crystal, space group, method, bulk modulus [GPa]
Er2GaS, Cmcm, r2SCAN+rVV10, 93
PtZnGe, Pnma, DFT-r2SCAN, 132